{"formula": "amorphous InGaZnO4 with 6.9 OH groups/nm²", "case": "Cl atom (in BClHO; bonded to B; accepting an H bond from O) of the adsorbed product of the step O-BCl2* + H2O → O-BCl(OH)* + HCl (earlier: BCl3 binds at O-H and loses Cl as HCl), adsorbed at an areal density of 0.86/nm²", "xc": "r2SCAN+rVV10", "remark": "one small patch, and a learned potential made the glass; the surface is metastable, as it has a lower form; the product may have lower forms", "internuclear distance of the chlorine-boron bond [angstrom]": 1.83, "r(H···A) as hydrogen-bond acceptor from O–H [angstrom]": 2.49, "height along the surface normal, measured from the adsorbate-free slab's topmost heavy atom [angstrom]": 1.2}